Computed values

fcc cobalt, substitutional hafnium atom, x_Hf = 3.7%; GGA-PBEsol; density of states within about 0.4 eV of the Fermi level: 1.142 states/eV per atom; spin polarisation near the Fermi level: -59.11 %; net spin moment of the cell: 39.29 μB; largest spin moment on one atom: 1.673 μB
Mg5PdIn2 (#139); r2SCAN meta-GGA; density of states within about 0.4 eV of the Fermi level: 0.359 states/eV per atom; shear modulus (Hill average): 21.98 GPa; Young's modulus (Hill average): 58.63 GPa; Poisson's ratio (Hill average): 0.334; longitudinal speed of sound in a polycrystal: 4.319 km/s; transverse speed of sound in a polycrystal: 2.157 km/s
VNb2TaC4 (P4/mmm), W substituting for Nb, 1 in 8; HSE03 (remark: doubtful: the cells may differ in a second way, such as a distortion that only some of them made, so their differences needn't come from the stated change); density of states within about 0.4 eV of the Fermi level: 0.368 states/eV per atom
Mg2LaSi2 (#123), neutral silicon-on-magnesium antisite defect, 40-atom simulation cell; r2SCAN meta-GGA; density of states within about 0.4 eV of the Fermi level: 0.342 states/eV per atom